First-principles data

## cubic cesium silver scandium fluoride Cs₂AgScF₆ (Fm3̄m)
DFT (r2SCAN) results
theoretical density: 4.90 g/cm³
decomposition energy ΔEd (compound minus competing phases): -21 meV atom⁻¹
cohesive energy: 4.57 eV per atom

## orthorhombic RaAgAu intermetallic (Pmmm)
DFT (r2SCAN) results
theoretical density: 9.58 g/cm³
decomposition energy ΔEd (compound minus competing phases): 9 meV atom⁻¹
cohesive energy: 3.10 eV per atom
density of states at the Fermi energy: 0.32 per eV per atom

## monoclinic gallium tin bromide GaSn₂Br₅ (P2₁/c)
r2SCAN+rVV10 results
theoretical density: 4.61 g/cm³
decomposition energy ΔEd (compound minus competing phases): 59 meV atom⁻¹
cohesive energy: 2.89 eV per atom

## tetragonal scandium zirconium nitride ScZr₂N₃ (I4/mmm)
DFT (r2SCAN) results
theoretical density: 6.31 g/cm³
cohesive energy: 7.01 eV per atom
density of states at the Fermi energy: 0.24 per eV per atom